Simulation summary

the hydrogen impurity in the Σ = 5 (001) twist grain boundary of bcc molybdenum (interstitial segregant, 1.01 atoms/nm² of boundary) was studied in LAK + Landauer transport (remark: the same calculation in r2SCAN missed its lab check on pure metals' clean boundaries; may not be converged), where its specific resistance added to the clean boundary's equals 0.040 fΩ m², its specific resistance equals 1.23 fΩ m², its mean electron reflection probability equals 59.5 % and its Landauer conductance per area equals 0.4845 ×10¹⁵ S/m². Within PBEsol ΔSCF on r2SCAN+rVV10 geometries, a Cl atom (bonded to Ti, and to Ga of the surface) of intact adsorbed TiCl4 on bare amorphous InGaZnO4 (coverage 0.86 per nm²) (remark: not checked against measurements; one small patch, and a learned potential made the glass) is found to have a core-level Cl 2p3/2 binding-energy shift (relative to Cl bonded to Ti in gaseous TiCl4) of -1.36 eV. Within B3LYP-D4/C-PCM, the aqueous cleavage of the Si-O bond of Si(OPO(OH)2)(OSiH3)2-OSiH3 (a cluster model of SiO2) by H3PO4 (microsolvated by 3 extra waters, 1 mol/L etchant, associative route) (remark: this method missed its lab check) is found to have a Gibbs energy rise at 25 °C (between the two points that set ωB97M-V's barrier) of 45.3 kJ/mol. Within r2SCAN+rVV10 on r2SCAN geometries, one impact of a neutral 25 eV Ar atom on bare Si0.5Ge0.5(100), with buckled dimers (p(2×2)) (incident along the normal, aimed at a point 0.1 Å from the highest Si atom, on a line that passes 0.10 Å from Si 0.9 Å below the top and 1.97 Å from Ge 3.1 Å below the top, slab at 0 K) (remark: not checked against measurements; one trajectory, not a mean) is found to have a lasting energy change (of the relaxed slab and whatever left it, at rest, over the untouched slab and the free projectile) of 5.23 eV.